{"compound": "La2TiIr3Si4", "space_group": "C222", "system": "In substituting for Si (site 2 of 3), 1 in 12", "method": "r²SCAN", "ΔE_sub [eV]": 1.53}
{"compound": "Cs2Ge3Te5", "space_group": "C2/m", "method": "r²SCAN", "lattice parameter a [angstrom]": 17.77, "b-axis lattice constant [angstrom]": 4.375, "c-axis length [angstrom]": 11.33}
{"compound": "TiAgCuAl", "space_group": "P4mm", "method": "EAM (force field)", "remark": "without LO-TO splitting", "ω_max(Γ) [1/cm]": 271}
{"compound": "Ta2NbMo8", "space_group": "C2/m", "system": "(100) surface, 7.8 Å film", "method": "r²SCAN+SOC", "remark": "doubtful: it includes the strain energy of another functional's geometry", "surface energy per unit area [J/m^2]": 3.45}
{"compound": "CdIn2GeAs4", "space_group": "I-42m", "system": "(100) surface, 9.0 Å film", "method": "r²SCAN", "surface energy per unit area [J/m^2]": 0.94}
{"compound": "Co3SiGe3", "space_group": "Cm", "method": "LDA", "remark": "doubtful: it includes the strain energy of another functional's geometry", "ΔH_mix relative to Co3Ge4 (C2/m) and Co3Si4 (C2/m) [meV per atom]": 6.632}
{"compound": "ordered inverse spinel magnesium orthotitanate", "system": "Pt at the Mg position (6-fold site), substituted fraction x = 1/8", "method": "r²SCAN", "computed widest band gap in the vicinity of the Fermi level [eV]": 1.414, "computed highest occupied to lowest unoccupied eigenvalue gap [eV]": 1.414}
{"compound": "TiTaAl4", "space_group": "Cmcm", "system": "Sc at the Ti position, substituted fraction x = 1/6", "method": "TM", "D(E) averaged from about 0.4 eV below to about 0.4 eV above EF [states/eV per atom]": 0.419}
{"compound": "LaPtGe2", "space_group": "P21/m", "system": "neutral missing Pt atom, supercell size: 32 atoms", "method": "revTPSS", "D(E) averaged from about 0.4 eV below to about 0.4 eV above EF [states/eV per atom]": 0.425}
{"compound": "YScPt2", "space_group": "Fm-3m", "method": "optB88-vdW", "D(E) averaged from about 0.2 eV below to about 0.2 eV above EF [states/eV per atom]": 0.622, "average vF [10⁵ m/s]": 6.569}
{"compound": "TaTi3Ru2Rh2Co4Al4", "space_group": "Fmm2", "method": "r²SCAN", "D(E) averaged from about 0.4 eV below to about 0.4 eV above EF [states/eV per atom]": 0.657}
{"compound": "PtAu3", "space_group": "P-6m2", "system": "(11-20) facet, film thickness 5.6 Å", "method": "LDA", "electron work function [eV]": 5.37}